DFT results

Within DFT (r2SCAN), a neutral Ga vacancy (V_Ga) (site 1 of 2) in ordered In0.25Ga0.5Al0.25P (P3m1, no. 156) (32-atom supercell) (remark: doubtful: the moment doesn't fit the electron count, so bands are partly filled on this k-mesh) is found to have a total spin moment per cell of 1.555 μ_B and a maximum local spin moment of 0.284 μ_B.
A neutral K vacancy in KReO4 (I41/a) (24-atom cell) was studied in optB86b-vdW, where its total spin moment per cell equals 1 μ_B and its maximum local spin moment equals 0.115 μ_B.
A Sn-on-Fe substitution (Sn_Fe) in W2FeLiO8 (C2/c, no. 15) (site fraction 1/4) was studied in DFT (r2SCAN) (remark: not the ground state), where its total spin moment per cell equals 14 μ_B and its maximum local spin moment equals 3.920 μ_B.
Within DFT (PBEsol), a Sb-on-Te substitution (Sb_Te) in TlKTe2 (I4/mcm, no. 140) (site fraction 1/16) is found to have a total spin moment per cell of 1 μ_B and a maximum local spin moment of 0.355 μ_B.